First-principles data

MgGaP (space group No. 129) by PET-OMAD-S (machine-learned potential) → highest zone-centre vibration of the computed cell 355.2 cm⁻¹
TlGaO2Cl2 (space group C2/c) by r2SCAN+D4 → highest zone-centre vibration of the computed cell 687.9 cm⁻¹, energy of mixing from TlOCl and GaOCl in the Pmmn structure 16.88 meV/atom
Cd3SSe2 (space group Cm) by DFT-PBEsol → highest zone-centre vibration of the computed cell 268.8 cm⁻¹
Ra4As3PH4 (space group No. 160) by PET-MAD-S 1.6 (machine-learned potential) → highest zone-centre vibration of the computed cell 2175 cm⁻¹, energy of mixing from RaAsH and RaPH in the R3m structure 4.456 meV/atom
YTlSe2 (space group No. 166) by DFT-r2SCAN → highest zone-centre vibration of the computed cell 197.6 cm⁻¹
LiSrCuClF5 (space group P1) by DFT-HSE06 → highest zone-centre vibration of the computed cell 483.3 cm⁻¹, largest spin moment on one atom 1.225 μB, energy of mixing from LiSrCuF6 and LiSrCuCl6 in the P312 structure 12.46 meV/atom
SiGeCl4 (space group No. 31) by r2SCAN+D3(BJ) → highest zone-centre vibration of the computed cell 609.9 cm⁻¹, energy of mixing from SiCl2 and GeCl2 in the Pnma structure 0.260 meV/atom
Zn8SnGe3O16 (space group No. 8) by DFT-PBEsol → highest zone-centre vibration of the computed cell 733.1 cm⁻¹, energy of mixing from Zn2GeO4 and Zn2SnO4 in the Imma structure 1.480 meV/atom